Simulation summary

PO adsorbed on the Rh(111) surface; rev-vdW-DF2; sum of net atomic Bader charges over the adsorbate 0.06 e; ΔΦ_ads at an area of 1.01 nm² per adsorbate 0.69 eV; upper end of the adsorbate's harmonic vibrational spectrum 1206 cm^-1
the reaction Ti(N(CH3)2)(Cp)* → Ti(N(CH3)2)* + (Cp)* on Al-terminated γ-TiAl(110); optB88-vdW//rev-vdW-DF2 (remark: this method puts whole depositions too far uphill); Δ_rE for separately adsorbed species 1.64 eV
antipolar Pbca-ZrO2 with 6.25% of the host cations replaced by antimony and 1.56% of the oxygen sites left vacant to compensate, relaxed lattice parameters and positions (zero stress), one Zr30Sb2O63 SQS, no configurational averaging; DFT-LDA (remark: not checked against measurements); min(a_pc, b_pc, c_pc) 4.996 Å; intermediate-length cell edge in the pseudocubic setting 5.054 Å; largest pseudocubic lattice parameter 5.229 Å
interstitial H near the Si0.5Ge0.5/Si(001) interface, with the Si0.5Ge0.5 pseudomorphic, 6.8 Å into Si from interface 1, 2 Si bonds at q = +1, 1 Si bonds at q = -1; HSE06 hybrid DFT (remark: one site in one model); integrated spin density in charge state 0 1 μ_B; shortest bond length of the H atom, to Si, charge state 0 1.625 Å; atomic charge of H in the intrinsic atomic orbital basis, charge state 0 -0.11 e; largest Hirshfeld atomic magnetic moment, on Si, in charge state 0 0.17 μ_B
(0001) surface of graphite, one impact of a neutral 14 eV Ar atom, snapshot at maximum force on the projectile, 45° off normal, 0 K slab, initial line of flight 1.90 and 0.92 Å from two outermost-layer C atoms; r2SCAN molecular dynamics (remark: one trajectory, not a mean); F_projectile 11.9 eV/Å; r_NN(projectile–C) 2.01 Å; depth of the incident particle beneath the highest host atom (negative when above) -1.72 Å; projectile kinetic energy 7.60 eV
SiO on Si-terminated NbSi2(10-12); optB88-vdW//rev-vdW-DF2 (remark: the same calculation in rev-vdW-DF2 missed its lab check on binding energies); harmonic free energy of adsorption at 10 Pa and 200 °C -1.42 eV; harmonic free energy of adsorption at 10 Pa and 300 °C -1.17 eV; harmonic free energy of adsorption at 10 Pa and 400 °C -0.92 eV
O(2×1)/Mo(110) (θ = 0.50 ML, threefold hollow), reaction AlMe3 → AlMe2* + Me* (dissociative adsorption), 1.12 nm² supercell; r2SCAN+rVV10 (remark: not checked against measurements); E_ads before reaction (negative = bound) -1.52 eV; energy change on going from the separated reactants to the product -2.71 eV
an extra Ru atom in amorphous LaAlO3, charge +1, mean over cells' lowest sites; r2SCAN meta-GGA (remark: this method missed its lab check; a learned potential made the glass); d_min(Ru–X), X = any neighbouring atom 2.04 Å
3C-silicon carbide, substitutional Au on the Si site (Au_Si); r2SCAN meta-GGA (remark: this charge state isn't settled); Q_Bader(Au), q = +2 0.39 e
polar orthorhombic (Pca21) HfO2 with La on 6.25% of the cation sites and compensating vacancies on 1.56% of the O sites, (111) film at -2% biaxial strain, one quasi-random Hf30La2O63 cell, single domain, axis 1 the long one and 3 along the polarization as counted from fluorite; r2SCAN+rVV10 (remark: not checked against measurements); elastic stiffness C44 96 GPa; elastic stiffness C55 87 GPa; elastic stiffness C66 123 GPa
a-SiO2 slab with 4.1 surface OH per nm², reaction O-[C4H12NSi]* + TiCl4 → O-TiCl3* + [C4H12NSi]Cl at a full inhibitor layer of bis(dimethylamino)dimethylsilane (bound by SiMe2(NMe2)2 + H* → SiC4H12N* + C2H7N; 2.1 per nm²), surface cell area 1.45 nm²; rev-vdW-DF2//r2SCAN+rVV10 (remark: not checked against measurements; one patch of a glass that a learned potential made; the slab has a lower form); transition-state energy relative to the separated reactants 1.17 eV; ΔE‡ (from the adsorbed state) 1.56 eV; reaction energy to the adsorbed products, relative to the separated reactants 0.35 eV; reaction energy from the separated reactants to the separated products 0.05 eV
freestanding ZnO thin film with (0001) orientation and 4 cation layers derived from the wurtzite structure (P63mc), bare, faces named by its polarization as cut; r2SCAN+rVV10 (remark: not checked against measurements; the film left that phase as it relaxed, and what it became depends on the search); interlayer separation Δz between cation planes 1 and 2 (plane 1 at the positive polar surface) 2.362 Å; interlayer separation Δz between cation planes 2 and 3 (plane 1 at the positive polar surface) 2.435 Å; interlayer separation Δz between cation planes 3 and 4 (plane 1 at the positive polar surface) 2.360 Å
gas-phase reaction HfCl4(PH3) → HfCl4 + PH3; a collision-limit estimate on ωB97M-V//PBE0-D3(BJ) (remark: not checked against measurements; at the collision or kT/h limit); log10 of an upper bound on the high-pressure rate constant in s⁻¹ at 300 °C 13.1
low-density amorphous InGaZnO4 (5.24 g/cm³), Ga atom (neighbours O at 1.82, 1.85 and 1.89 Å; nearest metal Zn at 3.16 Å; 1.84 Å from the defect) with the most spin in its sphere at an O vacancy (charge +1; the missing O was bonded to 2 In, 1 Ga and 1 Zn; nearest metals Ga at 1.8 Å, Zn at 2.3 Å, In at 2.4 Å, In at 3.1 Å and Ga at 3.7 Å); r2SCAN meta-GGA (remark: a learned potential made the glass; this form is never the stable one in HSE06); integrated s spin density within the atom's PAW sphere 0.102 electrons; spin-up minus spin-down p occupancy of the atom's PAW sphere 0.096 electrons; l = 2 spin population in the atom's PAW augmentation sphere 0.005 electrons
[ZnF3(H2O)2]⁻ = [ZnF3(OH)(H2O)]²⁻ + H⁺ (aqueous); ωB97M-V/SMD//B3LYP-D4 with 12 explicit outer waters (remark: this method missed its lab check; the method's mean absolute error on like measurements is 1.6 log units); −log K_a at 25 °C 10.5; standard Gibbs energy of reaction (Δ_rG°) at 25 °C 59.8 kJ/mol
β-silicon nitride, H–vacancy defect pair (H_i–Vac_Si), charge -3, Cs symmetry, local vibrational mode: the highest of 2 found about its light atoms, mainly a stretch of N-H; HSE06 at r2SCAN's lattice; harmonic vibrational frequency 3307 cm^-1
an SnS-type monolayer of SnS, at +2% strain along the zigzag axis with the other axis held, uniform polarization reversal at fixed lattice; r2SCAN meta-GGA (remark: not checked against measurements); switching energy barrier 157.89 meV per 4-atom cell
amorphous In-Ga-Zn oxide (In:Ga:Zn = 1:1:2), Zn atom (bonded to 4 O; 3.18 Å from the defect) at an O vacancy (charge +2; the missing O was bonded to 2 In and 2 Zn; nearest metals In at 2.0 Å, Zn at 2.4 Å, In at 2.5 Å, Zn at 3.2 Å and Zn at 3.3 Å); r2SCAN meta-GGA (remark: such values missed their lab check; a learned potential made the glass; includes a lasting rearrangement of the glass); zinc-67 quadrupolar coupling C_Q -10.4 MHz; η (EFG) 0.89
yttrium substituted for hafnium at the head-to-tail 90° domain wall on the (011) plane of Hf0.5Zr0.5O2 (space group Pca2_1), a twin that exchanges b and c, by the operation (a,c,b), cations ordered in planes that alternate along a, charge -1, defect at (0, 0, 0) of the non-polar parent's cell, one defect per 75 Å² of wall, wall moving with oxygen staying in its cation tetrahedron; r2SCAN on r2SCAN+rVV10 geometries (remark: not checked against measurements); activation energy for motion of an equal area of pristine domain wall 0.054 eV
InP (F-43m), Si on In's site at the coherent twin boundary on (111), a rotation twin, charge +1, relative to its site in the bulk on the polar fault's lower-energy side; PBEsol on rescaled r2SCAN geometries (VASP) (remark: not checked against measurements; uncertain by about 0.005 eV from the potential step across the fault); site energy at 1.3 Å from the fault center toward the anion face (hexagonal stacking) 0.031 eV; E_seg (cubic stacking, 2.1 Å from the fault midplane toward the cation face) -0.013 eV
TiSi2 (Fddd), Au migration by the vacancy mechanism, on Si's site, paired with a vacancy of Si, axes a < b < c, rich limits set by the pure elements or spontaneous vacancies, ignoring other compounds; r2SCAN meta-GGA (remark: this method missed its lab check; diffusion in real samples may be far faster); activation energy of diffusion with equilibrium vacancies, Ti-rich 2.04 eV; activation energy of diffusion with equilibrium vacancies, Si-rich 2.83 eV
gas-phase dissociative electron attachment e⁻ + HfMeF3 → HfF3 + CH3⁻; CCSD(T)//ωB97X-D3(BJ) (remark: not checked against measurements); minimum energy thermochemically required for the reaction at 0 K 3.36 eV
HfO2/SiO2 on Si(110), Si dangling bond (backed by three Si, a centre of the Pb family) near the interface, 0.7 Å into the Si from interface 1, the upper (110) face of Si against SiO2, total charge 0, reaction: Si• + H2 → Si-H + H; HISS (remark: one path at one site in one model; an end point may not be fully relaxed; the same calculation in HSE06 missed its lab check); initial-state energy, E_IS, with the lone neutral dangling bond and H2 in the gas phase as the energy zero 0.19 eV; TS energy referenced to the separated reactants, neutral dangling bond and gas-phase H2 1.17 eV; energy of the reaction-path end point relative to the neutral dangling bond and H2 at infinite separation 1.10 eV; ΔE(∞), reactants and products each at infinite separation 1.05 eV
amorphous phase of In-Ga-Zn-O with 2:1:3 cation stoichiometry, Ga atom (bonded to 5 O at 1.86 to 2.33 Å), pristine, quenched model 1; HSE06 on r2SCAN geometries (remark: such values missed their lab check; a learned potential made the glass); ⁷¹Ga quadrupolar coupling constant C_Q -17.1 MHz
Na + Kr system (two neutral atoms in free space), lowest electronic state found, relative to the separated-atom limit; scalar-relativistic LDA (remark: not checked against measurements); pair interaction energy at an interatomic distance of 0.5 Å 825.3 eV; pair interaction energy at an interatomic distance of 0.6 Å 484.6 eV; pair interaction energy at an interatomic distance of 0.7 Å 285.8 eV; pair interaction energy at an interatomic distance of 0.8 Å 173.4 eV; pair interaction energy at an interatomic distance of 0.9 Å 110.7 eV; pair interaction energy at an interatomic distance of 1 Å 74.34 eV
baddeleyite-type hafnium oxide, vacant Hf site (Vac_Hf), net spin moment: 0 μB for charge -2, 1 μB for charge -3, metastable defect configuration for charge -3; HSE06 hybrid DFT (remark: one charge is never the lowest (negative U)); charge-state transition level (2-/3-) referenced to the VBM 2.36 eV; charge-state transition level (2-/3-) under the CBM 3.36 eV
the gas-phase ion-pair formation e⁻ + SnH2Cl → SnHCl⁺ (rearranged) + H⁻ + e⁻; ωB97M-V//ωB97X-D3(BJ) (remark: not checked against measurements); minimum energy thermochemically required for the reaction at 0 K 9.32 eV
e + SnH2 → H + SnH+ + 2e (dissociative ionization, gas phase); B2GP-PLYP-D3(BJ)//ωB97X-D3(BJ) (remark: not checked against measurements); minimum energy thermochemically required for the reaction at 0 K 9.76 eV
SiO2/Si3N4, O atom (bonded to 2 Si at 1.59 to 1.61 Å with an angle of 134°; 4.1 Å from the defect's centre; 0.7 Å into the amorphous SiO2 from the interface) at an O vacancy (charge 0; 2.7 Å into the amorphous SiO2 from the interface) in a stack; PBEsol ΔSCF on HSE06 geometries (remark: atoms' shifts narrowly missed their lab check; one small model of the interface); O 1s core-level shift (CLS) referenced to the same atom in the defect-free cell -0.01 eV; O 1s core-level shift in the initial-state approximation, with respect to the same atom in the absence of the defect -0.04 eV; final-state (screening) contribution to the O 1s binding energy shift relative to the same atom in the defect-free structure 0.03 eV
reaction Ir(MeCp)* → Ir* + (MeCp)* on Ir(211); harmonic transition-state theory on rev-vdW-DF2 (remark: this method missed its lab check on barriers; DFT didn't follow the whole path; the saddle is mainly another motion than the bond's breaking); decadic logarithm of the forward rate coefficient in s⁻¹ at 200 °C -0.8; decadic logarithm of the forward rate coefficient in s⁻¹ at 300 °C 1.6; decadic logarithm of the forward rate coefficient in s⁻¹ at 400 °C 3.3; log10 of the reverse rate coefficient in s⁻¹ per surface site at 300 °C, for unit coverages of the reacting species 2.1
CH3 adlayer on the N-terminated ε-TaN(10-11) surface, supercell area of 1.12 nm²; RPBE//rev-vdW-DF2 (remark: not checked against measurements; at best metastable in rev-vdW-DF2; a forced packing, past saturation); integral adsorption energy per adsorbate at 14.3 nm⁻² (negative if bound) -0.12 eV
bromine replacing one aluminum atom in the outermost layer of the (110) surface of RuAl terminated by aluminum and ruthenium, off-site relaxation of Br; rev-vdW-DF2; height of the bromine atom over the uppermost atoms of the pristine surface 1.33 Å; displacement Δr of Br from its nominal lattice site 1.38 Å; Br–Ru nearest-neighbour distance 2.58 Å; net Bader charge of Br -0.37 e; largest atomic displacement in the host lattice 0.20 Å